Computed values

We ran DFT (r2SCAN) on S_i migration in ruthenium in #194 (highest TS for 2D diffusion in the (001) plane, S coordination: 7 Ru) and found that its q_Bader(S) is -0.42 e and its sulfur atomic volume V from Bader partitioning is 10.8 Å3.
When an S atom (in SH; bonded to H, and to Al of the surface; accepting an H bond from O) of reacted H2S (split into SH (on Al) and H (on O)) on hydroxylated α-Al2O3(1-102), with 4.1 terminal OH and 4.1 bridging OH per nm² (coverage 0.82 per nm²) is calculated with r²SCAN on r²SCAN+rVV10 geometries (remark: other products may be lower), the initial-state Bader charge of S (no core hole) is -0.69 e, the Bader charge of S with the core hole (hole charge included) is -0.36 e and the number of electrons gained by the adsorbate on core-hole formation from Bader analysis, which overestimates the charge transfer is 0.23.
When a surface S atom (bonded to 3 Zn, and to Hf of the adsorbate; 0.1 Å below the adsorbate-free surface's top heavy atom; one of 2 alike) beside intact adsorbed HfCl4 on bare zinc-blende ZnS(110) (coverage 0.82 per nm²) is calculated with r²SCAN on r²SCAN+rVV10 geometries, the initial-state Bader charge of S (no core hole) is -0.99 e and the Bader charge of S with the core hole (hole charge included) is -0.62 e.
We ran DFT (r2SCAN) on S_i migration in titanium trialuminide in #139 (2D migration within the (001) plane, highest saddle point, S with 5 Al + 2 Ti neighbours, host Al relaxed off-site) and found that its q_Bader(S) is -2.04 e and its sulfur atomic volume V from Bader partitioning is 21.1 Å3.